Compound	Symmetry	System	Theory	Remark	Formation energy [eV/atom]	expt.
In2PAs	R3m	-	PET-OMat-S+D3(BJ) (machine-learned potential)	-	-0.2	-
ScYN$_2$	P4/mmm, #123	-	BLYP	doubtful: it includes the strain energy of another functional's geometry	-1.8	-
Mo3Se2S4	P1	sheet, 1 layer	PBE+D2	doubtful: it includes the strain energy of another functional's geometry	-0.8	-
ordered As$_2$S$_{1.5}$Se$_{1.5}$	Cm, #8	-	PBEsol+D3(BJ)	doubtful: it includes the strain energy of another functional's geometry	-0.2	-
TiHf$_2$Si$_3$C$_6$	P31m, #157	-	SevenNet-0 (machine-learned potential)	-	-0.2	-
orthorhombic ZnGeN$_2$	Pna2$_1$, #33	-	PET-OMAD-S (machine-learned potential)	-	-0.3	-
Hf2SnGeO8	Immm	-	LDA	doubtful: it includes the strain energy of another functional's geometry	-2.9	-
NbScSi$_2$	Pmn2$_1$, #31	-	PBEsol	-	-0.8	-
NbTa$_2$Te$_6$	C2/m, #12	-	r2SCAN+rVV10	doubtful: it includes the strain energy of another functional's geometry	-0.5	-
LuTaO4	P2/c	-	r2SCAN	doubtful: it includes the strain energy of another functional's geometry	-3.6	-
SnCsI$_3$	Pnma, #62	-	PET-OMat-S (machine-learned potential)	-	-1.1	-
WSiC2	R3m	-	PBE	-	0.3	-
Ga$_2$NAs	P3m1, #156	-	PBE	-	-0.1	-
Mg2CdZn2O5	Cm	-	PBEsol	-	-1.9	-
CoMn	P-6m2, #187	-	PBE	doubtful: it includes the strain energy of another functional's geometry	0.1	-
zircon VLuO$_4$	-	-	PBE	-	-3.0	-
ordered Al$_{0.75}$Ga$_{0.25}$P	P-43m, #215	-	PBE+D3(BJ)	-	-0.5	-
GaIn$_5$Te$_4$Se$_2$	-	2D sheet	PBE+rVV10L	doubtful: it includes the strain energy of another functional's geometry	-0.3	-
Cd2SeSO8	Amm2	-	PBE	-	-1.1	-
Ti$_2$YS$_4$I	P4/mmm, #123	-	MACE-MPA-0 (machine-learned potential)	doubtful: it relaxed to a cell whose proportions differ from the given one's by over 8%	-1.3	-
ordered YIn$_{0.5}$Ga$_{0.5}$AlN$_3$	P1, #1	-	r2SCAN	-	-1.2	-
ThGeTe	I4/mmm, #139	-	r2SCAN	-	-1.1	-
NbZr$_3$HfN$_5$	Imm2, #44	-	r2SCAN	-	-1.8	-
Nb$_2$Zr$_3$HfC$_3$N$_3$	Pm, #6	-	PET-OMat-S (machine-learned potential)	-	-1.3	-
NbVSe$_4$	P2/m, #10	-	MACE-MPA-0 (machine-learned potential)	doubtful: it includes the strain energy of another functional's geometry	-0.7	-
InGaP2	P3m1	-	AM05	doubtful: it includes the strain energy of another functional's geometry	-0.3	-
Li4V2MoWO8	P-1	-	PBEsol	-	-2.1	-
ordered In$_{0.4}$Al$_{0.2}$Ga$_{0.4}$As$_{0.8}$Sb$_{0.2}$	Cm, #8	-	RPBE	doubtful: it includes the strain energy of another functional's geometry	-0.2	-
Al2ZnO4 spinel	Fd-3m	-	MACE-MPA-0 (machine-learned potential)	-	-2.8	formation enthalpy = -493.6 kcal/mol (gahnite, 298 K)
B$_2$NP	R3m, #160	-	PET-OMAD-S (machine-learned potential)	-	-0.4	-
ordered AlTe$_{0.5}$Se$_{0.5}$	R3m, #160	-	r2SCAN+D3(BJ)	doubtful: it includes the strain energy of another functional's geometry	-0.6	-
ThSiO$_4$	I4$_1$/amd, #141	-	LDA	doubtful: it includes the strain energy of another functional's geometry	-3.7	formation enthalpy = -2117.5 kJ/mol (thorite, 298.15 K)